Computed values

TaNi₂TeSe (Pnma) by r2SCAN+rVV10 => interlayer sliding barrier 1.64 meV/Å^2, barrier height for layer gliding (at the higher-barrier gap where there are two) 1.64 meV/Å^2
ZnZr4N3 (P63/mmc) by r²SCAN => heat of formation -1.50 eV/atom
PdGe₂ (Pa3̄) by r2SCAN+rVV10 => heat of formation -0.04 eV/atom
ZnAlAsTe (P4̄2₁m) by HSE => calculated E_gap 2.39 eV
Mo₂₀FeSi₄₂ (P2) by r²SCAN => density ρ 6.28 g/cm³
Y₈Bi₇Te₉ (Cmm2) by r2SCAN+rVV10 => volume 29.4 Å3/atom
Cu₂Zn₃SiS₆ (C2) by HSE => calculated smallest valence-to-conduction band separation at the same k-point 2.60 eV, density ρ 3.98 g/cm³, decomposition energy ΔEd (compound minus competing phases) 28 meV per atom
CsRaBiTeO6 (R-3m) by GGA-PBEsol => volume 15.9 Å3/atom
Hf₅Si₄ (Pnma) by r²SCAN => G-modulus 92 GPa, elastic modulus 229 GPa
(110) ordered Ga₀.₅Al₀.₅N surface (Pmc2₁) by r²SCAN => surface formation energy 2.13 J m⁻²
Li2TlZn4GaS8 (P-42m) by r2SCAN+rVV10 => density ρ 4.13 g/cm³, decomposition energy ΔEd (compound minus competing phases) 7 meV per atom, cohesive energy 3.46 eV/atom
titanite-type CaSi₂O₅, Clᵢ by the study of a defect (r2SCAN, against HSE06's band edges, with one trapped carrier's self-interaction removed) => E_form (mid-gap Fermi level, growth conditions favoring the defect) 5.58 eV, formation energy of interstitial Cl at mid-gap, referenced to elemental Cl 4.38 eV
Hf₂ZrTi₂Os₅Ir₅Al₅ (C2) by r²SCAN => volume 14.9 Å3/atom
Si₇B₅C₇ (Cm) by r²SCAN => density ρ 2.91 g/cm³, decomposition energy ΔEd (compound minus competing phases) 77 meV per atom, cohesive energy 6.31 eV/atom
KPb12MoS14 (R-3) by r²SCAN => density ρ 6.91 g/cm³, decomposition energy ΔEd (compound minus competing phases) 41 meV per atom, cohesive energy 3.59 eV/atom
(100) Ag₂SiTe₃ surface (Cmc2₁) by r²SCAN => surface formation energy 0.15 J m⁻²
Ni₄Cu₂Be₃Si₃ (P3̄m1) by r²SCAN => G-modulus 76 GPa, elastic modulus 203 GPa
ReTe₂ (P1̄) by HSE => calculated smallest valence-to-conduction band separation at the same k-point 1.20 eV
Fe2P-type Pd₂Ge by r²SCAN => density ρ 10.50 g/cm³, decomposition energy ΔEd (compound minus competing phases) -65 meV per atom, cohesive energy 4.55 eV/atom, DOS at EF 0.21 per eV per atom [experimental value: density 10.69 g/cm³ (Fe2P type, X-ray density)]
(111) CsCl-type LaTl surface by r2SCAN+rVV10 => E_vac − EF 3.42 eV
Hf₂GeSeS₄ (R3m) by r²SCAN => total magnetic moment per atom 0.00 μB/atom
Ag₃₁CuS₁₆ (Amm2) by HSEsol => total magnetic moment per atom 0.00 μB/atom
(111̄) Y₇ScO₁₂ surface (C2/c) by r²SCAN => surface formation energy 1.04 J m⁻²
KLa₂AgTe₄ (P2/m) by r2SCAN+rVV10 => calculated E_gap 1.55 eV